ordered GaAs$_{0.5}$P$_{0.5}$ in Cm / optB88-vdW / ΔH$_{mix}$ relative to GaAs (P63mc) and GaP (P63mc) 7.712 meV per atom